Calculations on TiNbMn4 in R3m, No. 160 with r2SCAN yield a Mn–Mn nearest-neighbor distance of 2.42 Å, a d_NN(Ti–Mn) of 2.80 Å and a d_NN(Nb–Mn) of 2.82 Å. With r2SCAN, we obtain for Sc2Fe in C2/m, No. 12 an average partial charge on scandium by Bader partitioning of 1.06 e and an average partial charge on iron by Bader partitioning of -2.12 e. With r²SCAN+rVV10, we obtain for Ba5LaS6 in C2/m, No. 12 a DOS-weighted average of E − E_F over occupied S 3p states of -3.80 eV. With r2SCAN, we obtain for Sr3Au9Ga2 in Immm, No. 71 an interband contribution to ε_2 at 0.5 eV of 74, an interband contribution to ε_2 at 0.75 eV of 56, an interband contribution to ε_2 at 1 eV of 45, an interband contribution to ε_2 at 1.25 eV of 31, an interband contribution to ε_2 at 1.5 eV of 22 and an interband contribution to ε_2 at 2 eV of 14. Calculations on Sr3La3Si4 in Amm2 with r2SCAN yield a strontium 4d density of states at the Fermi energy per eV per strontium atom of 0.14, a lanthanum 5d density of states at the Fermi energy per eV per lanthanum atom of 0.26, a lanthanum 4f density of states at the Fermi energy per eV per lanthanum atom of 0.035 and a silicon 3p density of states at the Fermi energy per eV per silicon atom of 0.19. Calculations on Sc3AuZn2 in P4/mmm, No. 123 with r2SCAN yield a Sc 3d orbital occupancy per atom of 2.1, a DOS-weighted average of E − E_F over occupied Sc 3d states of -1.82 eV, an Au 5d orbital occupancy per atom of 9.6, a DOS-weighted average of E − E_F over occupied Au 5d states of -5.25 eV, a Zn 3d orbital occupancy per atom of 9.9 and a DOS-weighted average of E − E_F over occupied Zn 3d states of -7.27 eV. With r2SCAN, we obtain for Zr5AgSn3 in P6_3/mcm, No. 193 a D(E_F) with spin-orbit interaction of 0.69 per eV per atom. With r²SCAN+U, we obtain for Rb2V4O9 in P4_2/m, No. 84 a magnetization M of 0.00 μB/atom. Calculations on CaMg2Co9 in R-3m, No. 166 with r²SCAN+SOC yield a MAE per unit volume of 2.54 MJ/m³, a magnetic anisotropy ΔE of 0.29 meV per magnetic atom, an anisotropy field of 6.0 T, a magnetic hardness parameter κ of 1.68, a theoretical limit of the magnetic energy product (BH)_max of 225 kJ/m³ and a spin-only saturation magnetization μ₀M_s of 1.06 T. Calculations on CaMo6Se8 in R-3, No. 148 with r2SCAN yield a plasma frequency of 1.07 eV, an RMS Fermi velocity of 1.31 ×10⁵ m/s, a ρ_0λ product of 66.0 ×10⁻¹⁶ Ω m², a minimum plasma frequency of 1.03 eV, a largest intraband plasma frequency of 1.15 eV and a product of bulk resistivity and mean free path (ρ_0λ) along the optimal axis of 58.3 ×10⁻¹⁶ Ω m². With r²SCAN+rVV10, we obtain for CsK2TlBr6 in R3, No. 146 a conduction-band effective mass parallel to the ab plane of 1.8 m₀ and an electron m* (∥ c) of 1.7 m₀. With r2SCAN, we obtain for MnCoZn in I4mm, No. 107 an average partial charge on manganese by Bader partitioning of 0.45 e, an average partial charge on cobalt by Bader partitioning of -0.35 e and an average partial charge on zinc by Bader partitioning of -0.10 e.